Q: What does CCSD(T) embedded in RPA+ give for interstitial Ge diffusion in GaP (zinc-blende, charge state 0) (remark: The region's orbitals weren't clearly set apart from the rest in both structures, so the two regions may not be alike)?
A: The barrier to long-range migration in 3D is 0.90 eV.